N12 run on Cs2RbMg3H9 (space group R-3m) finished: average ε_∞ = 3.489, isotropically averaged refractive index n(λ → ∞) = 1.868, signed birefringence (n_ε − n_ω) = 0.013
DFT-PBEsol run on HgHf5 (space group P4/mmm) finished: mean density of states in a window of roughly ±0.2 eV centred on E_F = 1.147 states/eV per atom, VRH shear modulus G = 49.43 GPa, VRH Young's modulus = 129.1 GPa, elastic modulus C11 = 182.9 GPa, elastic modulus C12 = 51.98 GPa, elastic modulus C13 = 93.74 GPa